Calculated properties

| crystal | case | theory | remark | calculated HOMO–LUMO gap of the doped supercell over the sampled k-points [eV] |
|---|---|---|---|---|
| 4H-SiC (P63mc) with Te on 0.781% of the C sites (3.8×10²⁰ cm⁻³) | periodic array of neutral dopants, site beside 4 Si (hexagonal), at the undoped r2SCAN lattice, site symmetry m, no spin-orbit coupling | LAK on r2SCAN geometries | not checked against measurements; another form is close in energy, and other methods may prefer it; other states lie between the host-like edges | 0.564 |